DFT results

hydroxylated monoclinic ZrO2(-111), with 4.5 bridging OH per nm², C atom (bonded to 3 H and N; C-N 1.45 Å; one of 9 alike) of intact adsorbed Ta(NMe2)5, coverage 0.75 per nm² by r²SCAN on r²SCAN+rVV10 geometries (remark: at best metastable, as a reacted form is lower; a bond of the surface opens) -> Bader effective charge of carbon in the ground state 0.35 e, QTAIM charge of C in the presence of the core hole, including the hole's charge -0.75 e, number of electrons gained by the adsorbate on core-hole formation from Bader analysis, which overestimates the charge transfer 0.08, max–min spread in initial-state C 1s chemical shifts among like atoms 0.50 eV
clean (101) face of TiO2 in the anatase structure, C atom (bonded to 3 H and C; one of 2 alike) of intact adsorbed AlMe2(OiPr), adsorbate coverage of 0.86 per nm² by r²SCAN on r²SCAN+rVV10 geometries -> Bader effective charge of carbon in the ground state -0.01 e, QTAIM charge of C in the presence of the core hole, including the hole's charge -1.11 e, number of electrons gained by the adsorbate on core-hole formation from Bader analysis, which overestimates the charge transfer 0.13, max–min spread in initial-state C 1s chemical shifts among like atoms 0.20 eV
clean rutile SnO2(110), C atom (in C2H6N; bonded to 3 H and N; one of 2 alike) of reacted HfCp(NMe2)3 (split into C9H17HfN2 (on O) and C2H6N (on Sn)), adsorbate coverage of 0.78 per nm² by r²SCAN on r²SCAN+rVV10 geometries (remark: other products may be lower) -> Bader effective charge of carbon in the ground state 0.32 e, QTAIM charge of C in the presence of the core hole, including the hole's charge -0.78 e, number of electrons gained by the adsorbate on core-hole formation from Bader analysis, which overestimates the charge transfer 0.18, max–min spread in initial-state C 1s chemical shifts among like atoms 0.10 eV
hydroxylated (001) surface of monoclinic HfO2 with 7.6 bridging OH groups per nm², C atom (bonded to H, O and 2 C) of intact adsorbed iPrOH, adsorbate coverage of 0.95 per nm² by r²SCAN on r²SCAN+rVV10 geometries -> Bader effective charge of carbon in the ground state 0.45 e, QTAIM charge of C in the presence of the core hole, including the hole's charge -0.59 e, number of electrons gained by the adsorbate on core-hole formation from Bader analysis, which overestimates the charge transfer 0.11
alpha-Al2O3 in R-3c, C on O's site next to Hf on Al's site, charge +1, atom: C with 1 O at 1.73 Å, 3 Al at 1.97 to 2.01 Å and 1 Hf at 2.17 Å, part of the defect by r2SCAN meta-GGA -> ground-state partial charge on carbon from Bader analysis -1.55 e
gold (Au) in No. 225, interstitial C diffusion, at the highest-energy saddle point for 3D diffusion, C coordinated by 3 Au by r2SCAN meta-GGA -> net Bader charge of carbon -0.37 e, Bader atomic volume of carbon 8.5 Å^3
bare (110) face of GaAs, C atom (bonded to 3 H and Al; C-Al 1.95 Å) of intact adsorbed AlMe2Cl, adsorbate coverage of 0.74 per nm² by r²SCAN on r²SCAN+rVV10 geometries -> Bader effective charge of carbon in the ground state -0.70 e, QTAIM charge of C in the presence of the core hole, including the hole's charge -1.35 e, number of electrons gained by the adsorbate on core-hole formation from Bader analysis, which overestimates the charge transfer 0.17
germanium (Ge), C_Ge–Ga_Ge, at the measured lattice, charge -1, atom: C with 3 Ge at 2.07 to 2.08 Å and 1 Ga at 2.09 Å, part of the defect by r2SCAN meta-GGA -> ground-state partial charge on carbon from Bader analysis -1.22 e
β-Si3N4(0001) surface with 6.0 OH and 6.0 NH groups per nm², C atom (in C10H31N5Ta, which has no bond to the surface; bonded to 3 H and N; one of 10 alike) of reacted Ta(NMe2)5 (turned into C10H31N5Ta (with H from the slab, with no bond to the surface)), adsorbate coverage of 0.67 per nm² by r²SCAN on r²SCAN+rVV10 geometries (remark: the surface is metastable, as it has a lower form; other products may be lower) -> Bader effective charge of carbon in the ground state 0.34 e, QTAIM charge of C in the presence of the core hole, including the hole's charge -0.75 e, number of electrons gained by the adsorbate on core-hole formation from Bader analysis, which overestimates the charge transfer 0.05, max–min spread in initial-state C 1s chemical shifts among like atoms 0.80 eV
bare (100) face of TiN, C atom (bonded to H, 2 C and Ru; one of 5 alike) of intact adsorbed RuCpEt(CO)2, adsorbate coverage of 0.86 per nm² by r²SCAN on r²SCAN+rVV10 geometries -> Bader effective charge of carbon in the ground state -0.14 e, max–min spread in initial-state C 1s chemical shifts among like atoms 0.25 eV
Ru(0001) with one fcc-bound H atom per top-layer Ru atom, C atom (in a molecule with no bond to the surface; bonded to 2 H, N and C; one of 2 alike) of intact adsorbed SiMe3(NEt2), adsorbate coverage of 0.99 per nm² by r²SCAN on r²SCAN+rVV10 geometries (remark: at best metastable, as a reacted form is lower) -> Bader effective charge of carbon in the ground state 0.40 e, QTAIM charge of C in the presence of the core hole, including the hole's charge -0.73 e, number of electrons gained by the adsorbate on core-hole formation from Bader analysis, which overestimates the charge transfer 0.26, max–min spread in initial-state C 1s chemical shifts among like atoms 0.06 eV
Pd2Si in P-62m, C migration by the interstitial mechanism, at the highest saddle for diffusion in three dimensions, C next to 2 Si and 3 Pd by r2SCAN meta-GGA -> net Bader charge of carbon -1.53 e, Bader atomic volume of carbon 10.1 Å^3